Simulation summary

compound & space group & method & result \\
\hline
Si$_{4}$Y$_{2}$Zr$_{3}$ & P2$_{1}$/c, #14 & r²SCAN & bulk modulus 115 GPa \\
B$_{3}$V & C2/m, #12 & r2SCAN with the coupling to phonons & Sommerfeld constant γ from r2SCAN 2.21 mJ/(mol K²) \\